[r2SCAN meta-GGA] BaRhSbO6 [No. 163], cell parameters taken from BaRhBiO6: largest local spin magnetic moment μ_spin = 1.103 Bohr magnetons
[N12-SX] Ba2UMnS6 [No. 225]: largest local spin magnetic moment μ_spin = 4.053 Bohr magnetons
[HSE06 hybrid DFT] CrV2Te4 [No. 12]: largest local spin magnetic moment μ_spin = 3.229 Bohr magnetons
[HSE06 hybrid DFT] In2VCl5Br [No. 107]: largest local spin magnetic moment μ_spin = 1.740 Bohr magnetons
[r2SCAN+D3(BJ)] KOsOCl4 [No. 12], +1.6% [010] uniaxial strain, lateral dimensions fixed (remark: doubtful: the k-mesh, or the interpolation on it, may be too coarse): largest local spin magnetic moment μ_spin = 0.673 Bohr magnetons
[HSE06 hybrid DFT] GdSbO4 [P2/c]: largest local spin magnetic moment μ_spin = 6.843 Bohr magnetons
[LDA+U] ErSeBr [No. 59] (remark: not the ground state): largest local spin magnetic moment μ_spin = 2.931 Bohr magnetons
[BEEF-vdW] CaCoS2O8 [No. 12], -1% axial strain in the [100] direction: largest local spin magnetic moment μ_spin = 2.663 Bohr magnetons
[HSEsol] MgVBr6 [No. 148], (0001) biaxial strain, ε = -3% (remark: doubtful: the run may have ended in a false, metastable or unconverged electronic or spin state): largest local spin magnetic moment μ_spin = 1.625 Bohr magnetons
[HSE06 hybrid DFT] RuGaCl6 [R-3], +3% biaxial strain in the (0001) plane, other dimensions held: largest local spin magnetic moment μ_spin = 0.818 Bohr magnetons, energy difference ΔE with respect to the unstrained lattice = 9.011 meV/atom, average in-plane stress (tensile positive) = 2.100 GPa
[HLE16] Rb2FeSe2 [Ibam]: largest local spin magnetic moment μ_spin = 3.371 Bohr magnetons
[HISS] Tl2MnSiS4 [No. 121], cell parameters taken from Tl2MnSiSe4: largest local spin magnetic moment μ_spin = 4.601 Bohr magnetons
[DFT-LDA] Co2Pt2NiAl [No. 12], 120° spiral spin structure: largest local spin magnetic moment μ_spin = 0.507 Bohr magnetons, E − E(parallel-spin start) = 86.82 meV per Co atom
[r2SCAN meta-GGA] Sr2FeCuO4 [No. 12], at a pressure of 4.5 GPa: largest local spin magnetic moment μ_spin = 2.595 Bohr magnetons
[r2SCAN meta-GGA] Mg2Mn4Se4TeS [No. 8]: largest local spin magnetic moment μ_spin = 4.349 Bohr magnetons
[DFT (PBEsol)] V3PO7 [No. 160], 120° magnetically ordered state: largest local spin magnetic moment μ_spin = 1.639 Bohr magnetons, energy with respect to the calculation started from parallel spins = 62.11 meV per V atom
[HSE06 hybrid DFT] Ba2NiN2 [No. 139]: largest local spin magnetic moment μ_spin = 1.182 Bohr magnetons
[HSE06+D3(BJ)] O [No. 92], at a pressure of 6 GPa: largest local spin magnetic moment μ_spin = 0.839 Bohr magnetons
[DFT (PBEsol)] Rb3MnO4 [I-42m], at 2 GPa: largest local spin magnetic moment μ_spin = 1.387 Bohr magnetons
[HSE06 hybrid DFT] cubic FeF3 [No. 221], moments alternating up-down-up-down: largest local spin magnetic moment μ_spin = 4.147 Bohr magnetons, energy referenced to the calculation started from parallel spins = -55.87 meV per Fe atom; vs observed: FeF3 (pyrochlore, Fd-3m): ordered moment 3.32 μB (for Fe, neutron diffraction)
[v2-sregTM] EuMgBi2 [No. 139]: largest local spin magnetic moment μ_spin = 6.516 Bohr magnetons
[MS1] Ba4TiRu3O12 [R-3m], at 2.5 GPa: largest local spin magnetic moment μ_spin = 1.116 Bohr magnetons
[HSE06 hybrid DFT] rutile VO2, -2.25% axial strain in the [110] direction: largest local spin magnetic moment μ_spin = 0.895 Bohr magnetons
[DFT (PBEsol)] Fe4Co4PtNi [No. 38], at a pressure of 10 GPa: largest local spin magnetic moment μ_spin = 2.503 Bohr magnetons